RPBE on r²SCAN+rVV10 geometries run on capacitor at V = 0 (film: wurtzite Al₀.₆₇Sc₀.₃₃N (0001), both electrodes: CoSi₂ (111) with Si termination), 8 cation planes thick, ordered alloy with zigzag chains of the rarer cation, fluorite-type CoSi2 strained to fit the film, abrupt single-domain model, polarized from bottom to top, with one N moved from the film's outermost layer into the electrode at the bottom interface, one per 83 Å², neutral cell (remark: not checked against measurements; an electrode reconstructed) finished: energy to transfer that N atom into the electrode = 2.55 eV